With TASK, we obtain for interstitial O near the interface of amorphous Al2O3 on amorphous InGaZnO4 (0.9 Å into the amorphous Al2O3 from interface 2, bonded to 2 O at charge +2, bonded to 3 Al at charge -2) (remark: one site in one model; one charge is only metastable; the glass itself may hold the carrier; its depth differs with its charge; the same calculation in HSE06 missed its lab check) a transition level above valence band of amorphous InGaZnO4 (+2/+1) of -0.92 eV. With HISS, we obtain for interstitial O near the amorphous-SiO2-on-amorphous-InGaZnO4 interface (model 2) (interface 2, 4.0 Å inside the a-InGaZnO4, the +2 charge state binding to 2 In and 1 Zn, the -2 state to 2 In and 1 Zn) (remark: one site in one model; a metastable level in HSE06; the glass itself may hold the carrier; the defect moves or rebonds away from this site; not converged with the cell's size; its depth differs with its charge; the same calculation in HSE06 missed its lab check) a transition level above valence band of amorphous InGaZnO4 (0/-1) of 2.71 eV. Calculations on O_i near the a-HfO2/a-InGaZnO4 interface (position 3.8 Å into a-HfO2 from interface 1, 3 Hf nearest neighbours at charge +2, 1 Ga + 2 Hf + 1 In nearest neighbours at charge -2) with r²SCAN (remark: one site in one model; one charge is only metastable; the defect moves or rebonds away from this site; the same calculation in HSE06 missed its lab check) yield a transition level above valence band of amorphous InGaZnO4 (0/-1) of 1.89 eV.